Calculated properties

| Formula | Symmetry | Case | Functional | Remark | Result |
|---|---|---|---|---|---|
| α-quartz SiO2 | P3221 | Sn on Si's site next to interstitial Na, charge 0, spin 1/2, about C1 symmetry, nucleus: O with 2 Si at 1.61 to 1.62 Å, 3.46 Å from the atom with the most spin | PBEsol on HSE06 geometries | - | isotropic ¹⁷O hyperfine constant A_iso -13.8 MHz; anisotropic part b of the ¹⁷O hyperfine interaction (A∥ = a_iso + 2b) -1.60 MHz; ¹⁷O quadrupole coupling constant -5.15 MHz; integrated spin magnetization in the atom's Voronoi volume 0.031 electrons |
| amorphous phase of In-Ga-Zn-O with 5:1:6 cation stoichiometry | - | In atom (bonded to 5 O; 2.96 Å from the defect) at an O vacancy holding two H (charge 0; as two H on metals; the missing O was bonded to 1 In and 2 Zn; nearest metals Zn at 1.9 Å, In at 2.1 Å, Zn at 2.1 Å, Zn at 2.8 Å and Zn at 3.0 Å) | HSE06 on r²SCAN geometries | such values missed their lab check, which had only other elements; a learned potential made the glass; includes a lasting rearrangement of the glass | ¹¹⁵In quadrupolar coupling constant C_Q -183 MHz |
| Si(100)-(2×1), with one H on each dimer atom | - | reaction Si-H* + BEt3 → Si-BEt2* + C2H6 (ligand exchange on a hydrogen-ended surface), 1.18 nm² cell | r²SCAN+rVV10 | - | μz(TS) − μz(initial surface) per cell with z pointing out of the surface 0.19 e Å; Hirshfeld charge on the reacting Si atom in the transition state 0.09 e; Hirshfeld charge on the reacting H atom in the transition state 0.03 e; Hirshfeld charge on the reacting B atom in the transition state 0.02 e; Hirshfeld charge on the reacting C atom in the transition state -0.06 e; post-step minus pre-step surface dipole moment per cell (outward positive, any released gas excluded) 0.20 e Å |
| amorphous phase of In-Ga-Zn-O with 1:1:4 cation stoichiometry | - | O atom (bonded to 1 Ga and 2 Zn; 2.70 Å from the defect) at interstitial H (charge -1; as H on metal; nearest metals Zn at 1.6 Å, Zn at 1.7 Å, In at 2.9 Å, In at 2.9 Å and Zn at 3.0 Å) | LAK on r²SCAN geometries | such values missed their lab check; a learned potential made the glass; usually not the lowest form at this charge | electric quadrupole coupling constant C_Q of the O-17 nucleus 4.02 MHz |
| gas-phase formation of Ti(OH)₂Br₂ and HBr from Ti(OH)Br₃ and H₂O by protonolysis | - | - | transition-state theory with Eckart tunneling on ωB97M-V//ωB97X-D3(BJ) | this method missed its lab check on rates | log10 k at 100 °C (high-pressure limit, k in cm³ molecule⁻¹ s⁻¹) -18.8; log10 k at 200 °C (high-pressure limit, k in cm³ molecule⁻¹ s⁻¹) -17.7; log10 k at 300 °C (high-pressure limit, k in cm³ molecule⁻¹ s⁻¹) -17.0; log10 k at 400 °C (high-pressure limit, k in cm³ molecule⁻¹ s⁻¹) -16.4 |
| monoclinic ZrO₂ | - | Ti dopant on a Zr site (Ti_Zr), total magnetization (μB): 2 for q = +2, 1 for q = +1 | HISS | the same atoms are lower as another defect; the host itself traps this carrier about as well; this method missed its lab check | (+1/+2) level relative to the valence band maximum 0.77 eV; (+1/+2) level's depth below the conduction band minimum 5.36 eV |
| [Ni(C₁₀H₁₂N₂O₈)(OH)]3− in water | - | octahedral, triplet, ligand bound by 2 amine N and 3 carboxyl O; ligand, in any protonation state: ethylenediaminetetraacetate | ωB97M-V/SMD//B3LYP-D4 with no outer waters | - | Ni charge in Knizia's intrinsic atomic orbital scheme 1.33 e; intrinsic atomic orbital charge on the ethylenediaminetetraacetate ligand -3.49 e; IAO partial charge of the OH ligand -0.83 e; highest IAO charge on any H atom 0.351 e; spin population on Ni 1.74 |
| Al-terminated Al₃Ti(110) slab with Pd substituted at one Al site 5.4 Å below the surface | - | - | rev-vdW-DF2 | this method missed its lab check on pure metals | substitution energy of Pd for Al relative to bulk Pd and bulk Al -0.20 eV |
| 4H-SiC | - | As-Cl pair (As_Si–Cl_C), 4H polytype, charge -1, spin 1/2, on the hexagonal site of C and the hexagonal site of Si, about C1 symmetry, nucleus: As with 3 C at 1.91 Å and 3 Si at 2.52 to 2.53 Å, part of the defect, 4.18 Å from the atom with the most spin | DD-PBE0 on HSE06 geometries | the isotropic part lacks core polarization | isotropic part of the ⁷⁵As hyperfine interaction -1.17 MHz; ⁷⁵As dipolar hyperfine coupling A_dip (A∥ = A_iso + 2A_dip) -0.03 MHz |
| AlN(101̄0) with 1 ML OH atop surface Al and 1 ML H atop surface N (one per site) | - | band of the Al-O stretch of OH bonded to Al (2 modes per cell) at the reacting site after the step O-H* + MoO2Cl2 → O-MoO2Cl* + HCl, A_cell = 0.9 nm² | r²SCAN+rVV10 | not checked against measurements; the product may have lower forms | IR band intensity per simulation cell (electric field along the surface normal) 63 km/mol |
| bare θ-TaN(0001), ending in Ta | - | ordered monolayer of the thiol C4H10S (R-SH → RS* + ½ H2, R = butyl), packing density 4.48 molecules/nm², 1 per supercell | rev-vdW-DF2 | this kind of calculation missed its lab check; such tilts were far too large | chain tilt angle from the surface normal 41 ° |
| clean (001) face of HfO₂ in the monoclinic phase | - | C atom (bonded to 2 F and C) of intact adsorbed hexafluorobutadiene, surface coverage 0.95 nm⁻² | r²SCAN ΔSCF on r²SCAN+rVV10 geometries | not checked against measurements; the surface is metastable, as it has a lower form; at best metastable, as a reacted form is lower; a bond of the surface opens | C 1s binding energy minus that of C bonded to 2 F and C in gaseous C₄F₆ -0.68 eV; ΔBE_initial-state(C 1s) vs. C bonded to 2 F and C in C₄F₆(g) 0.42 eV; C 1s final-state shift vs. C with 2 F and one C as nearest neighbors in C₄F₆ vapor -1.10 eV |
| MoF adsorbed on Si-terminated Mo₃Si(110) precovered with 5.9 F per nm² | - | lateral cell area: 1.35 nm² | rev-vdW-DF2 | this method missed its lab check on clean surfaces; the layer rearranges into a higher form than its reference, and a lower one may exist | reaction energy of formation from solid molybdenum, gaseous HF and gaseous H₂ 0.30 eV; shift in adsorption energy vs. the clean surface (positive if weaker) 0.77 eV |
| thermal (plasma-free) ALD of Rh on Rh(100), Rh(acac)(CO)₂ + O₂ chemistry | - | doses: 10 Pa for 2 s then 100 Pa for 10 s, with 5 s purges, acac: acetylacetonate | a mean-field microkinetic model on r²SCAN+rVV10//rev-vdW-DF2 (worse than guessing on published processes) | this model missed its lab check; the model has no sink for the precursor's carbon, so any that stays limits growth; saturation is unsure, as dense layers rebuild the surface; self-limited growth | net growth per cycle (GPC) of Rh at 200 °C 3.3 atoms/nm²; net growth per cycle (GPC) of Rh at 300 °C 4.0 atoms/nm²; net growth per cycle (GPC) of Rh at 400 °C 4.1 atoms/nm² |
| (CH₃)₂NNH₂* dissociation into N(CH₃)₂* and NH₂* on Cl-precovered Mo(110) (8.0 Cl/nm²) | - | lateral cell area: 1.12 nm² | harmonic transition-state theory on r²SCAN+rVV10//rev-vdW-DF2 | the same calculation in rev-vdW-DF2 missed its lab check on clean surfaces' barriers; the barrier may be too high, as the path starts above the reactants' lowest state; the layer rearranges into a higher form than its reference, and a lower one may exist; may be too fast, as any rise to the separated fragments isn't counted | log10 of the reactive sticking coefficient at 300 °C, neglecting site blocking by the layer -8.1 |
| SiF₃-NHSiF₃ + H₃PO₄ reaction in water (Si–N bond breaking, silicon nitride cluster model) | - | 3 additional explicit waters, etchant concentration 1 mol/L, associative mechanism, alternative to the lowest-energy path located | ωB97M-V/C-PCM//B3LYP-D4 | this method missed its lab check; ωB97M-V's Si-N barriers are far below those from measured etch rates | Δ‡G at 25 °C (greatest increase from the reactants or any preceding local minimum) 48.4 kJ mol⁻¹ |
| InP | - | P-H pair (P_In–Hᵢ), charge +1, C3v symmetry, local vibrational mode: the 2nd highest of 9 found about its light atoms, a bend or wag of H across its bond to P, 2-fold degenerate | r²SCAN | further local modes may be missing | harmonic frequency 745 cm^-1; harmonic vibrational frequency (64-site supercell, single k-point) 731 cm^-1; harmonic LVM frequency ω after D-for-H substitution at the defect 534 cm^-1 |
| SiH₂I₂ on the fluorinated anatase TiO₂(101) surface, terminal F 5.2 nm⁻², bridging F 5.2 nm⁻² | - | associative (non-dissociative) adsorption at 0.86 nm⁻² | r²SCAN+rVV10 | at best metastable, as a reacted form is lower in r2SCAN+rVV10 | Bader charge on the adsorbate (net, positive for electron loss) 0.08 e; vacuum level shift upon adsorption -0.20 eV |
| reaction Ru(hfac)2(CO)2* → Ru(hfac)(CO)2* + hfac* on Ru(0001) precovered with 5.0 O per nm² | - | 1.59 nm² cell, hfac: hexafluoroacetylacetonate | optB88-vdW//rev-vdW-DF2 | the same calculation in rev-vdW-DF2 missed its lab check on clean surfaces' barriers; the barrier may be too high, as the path starts above the reactants' lowest state; any barrier to entering the layer is left out; DFT didn't follow the whole path | transition-state energy relative to the gas-phase reactant -1.19 eV |
| clean GaAs(110) surface after uptake of 5.9 F atoms/nm² | - | removal of one surface atom as AsF3(g), A = 1.35 nm² per surface cell | r²SCAN+rVV10 | not checked against measurements; a rebuilt layer, which a real surface needn't reach; an upper bound | energy of removal at the most favourable site found, using surface ligands where any are needed 4.57 eV |
| PtAl₂ | Fm3̄m, #225 | N in an interstitial position (Nᵢ), preferred site, N from NH₃ with H₂ evolution | r²SCAN+rVV10 on rescaled r²SCAN geometries | not checked against measurements; the lowest interstitial has a host atom off its site, which may take a high barrier to reach; in the undisturbed crystal it would dissolve less, bind to vacancies much more strongly and perhaps move faster | dissolution energy neglecting zero-point vibrations 1.16 eV; ΔE_sol (with r2SCAN ZPE correction) 0.72 eV |
| c-BN | - | Ar in an interstitial position (Arᵢ) | DD-RSH-CAM | - | dNN(Ar–N) at q = +2 1.68 angstrom; dNN(Ar–B) at q = +1 1.58 angstrom; dNN(Ar–B) at q = 0 1.48 angstrom; dNN(Ar–B) at q = -2 1.58 angstrom |
| ZnO | - | Cu-Li pair (Cu_Zn–Li_Zn), charge -1, spin 1/2, about Cs symmetry, nucleus: O with 3 Zn at 1.96 to 1.97 Å and 1 Cu at 2.01 Å, 2.01 Å from the atom with the most spin, mean of 2 alike | HSE | - | smallest-magnitude principal value of the ¹⁷O hyperfine tensor -5.22 MHz; ¹⁷O principal hyperfine coupling constant (middle by magnitude) -5.80 MHz; largest-magnitude principal value of the ¹⁷O hyperfine tensor -23.4 MHz; core contribution to the ¹⁷O Fermi contact term 4.33 MHz |
| surface-bound CH₄ on aluminum-terminated NiAl(100) | - | - | optB88-vdW//rev-vdW-DF2 | the same calculation in rev-vdW-DF2 missed its lab check | E_ads (negative if bound) -0.13 eV |
| GaN | - | Be-Ge pair (Be_Ga–Ge_Ga), charge 0, atom: N with 1 Ge at 1.86 Å, 1 Be at 1.93 Å and 2 Ga at 1.97 Å, 1.9 Å from the defect | PBEsol ΔSCF on r²SCAN geometries | such values missed their lab check | change in nitrogen 1s binding energy from its perfect-crystal value 0.13 eV |
| Co | Fm3̄m, #225 | atomic H_ads on the (111) face, unreconstructed stepped (332) surface, 11.3 Å wide terraces, close-packed B steps with triangular microfacets, H adsorbed in fcc hollows at the terrace center every 7.3 Å parallel to the step, each bound to 3 terrace Co | GGA-PBEsol | - | height h above the ideal (unrelaxed) terrace 0.95 angstrom; shortest hydrogen-cobalt distance 1.72 angstrom |
| wurtzite AlN with Si on 2.08% of the cation sites and C on 2.08% of the anion sites | - | stress-free, one quasi-random Al47SiCN47 cell, uniform polarization reversal through the layered hexagonal structure | HSE06 on r²SCAN+rVV10 geometries | not checked against measurements | polarization reversal barrier 233.5 meV per formula unit |
| an O vacancy near the interface of SiO2 on the polar faces of 4H-SiC (model 3) | - | 0.8 Å into the amorphous SiO2 from interface 1, the Si face, (0001), of 4H-SiC against SiO2 | r²SCAN | one site in one model; shallow levels aren't counted | charge state stable throughout the bandgap of 4H-SiC 0.00 e |
| zinc-blende GaP | F-43m | Si on Ga's site next to a vacancy of Ga, charge 0, spin 1, about Cs symmetry, nucleus: Ga with 4 P at 2.35 to 2.38 Å, 2.35 Å from the atom with the most spin, mean of 2 alike | HSE | the isotropic part lacks core polarization | ⁶⁹Ga A-tensor eigenvalue of least magnitude -20.6 MHz; middle principal value of A(⁶⁹Ga) by magnitude -25.2 MHz; gallium-69 hyperfine parameter along the principal axis of strongest coupling -26.8 MHz |
| gaseous ZnMe(dmp) | - | name: (3-dimethylaminopropyl)(methyl)zinc | G0W0@ωB97X-D3(BJ)//ωB97X-D3(BJ) | not checked against measurements | electron binding energy of occupied level 20, numbered downward from the highest with degenerate levels taken together 22.0 eV; electron binding energy of occupied level 21, numbered downward from the highest with degenerate levels taken together 23.4 eV; electron binding energy of occupied level 22, numbered downward from the highest with degenerate levels taken together 24.5 eV; electron binding energy of occupied level 23, numbered downward from the highest with degenerate levels taken together 29.1 eV |
| ZrO₂:Ga (Pca2₁, 6.25% cation-site substitution, 1.56% of O sites vacant for charge balance) | - | (111) film, 0% biaxial strain, Zr₃₀Ga₂O₆₃ SQS cell, homogeneous polarization switching with polar and spacer layers interchanged | r²SCAN+rVV10 | - | mean anion–cation relative displacement 0.453 angstrom; average dynamical charge per anion along the switching path -1.97 e |
| amorphous phase of In-Ga-Zn-O with 5:1:3 cation stoichiometry | - | O atom (bonded to 1 Ga and 2 Zn; to 1 In, 1 Ga and 1 Zn without the defect; 2.76 Å from the defect) at interstitial H (charge -1; as H on metal; nearest metals Zn at 1.7 Å, In at 1.9 Å, Zn at 2.6 Å, In at 3.2 Å and In at 3.3 Å) | r²SCAN | such values missed their lab check; a learned potential made the glass; usually not the lowest form at this charge; includes a lasting rearrangement of the glass | electric quadrupole coupling constant C_Q of the O-17 nucleus 4.45 MHz; electric-field-gradient (EFG) asymmetry η 0.87 |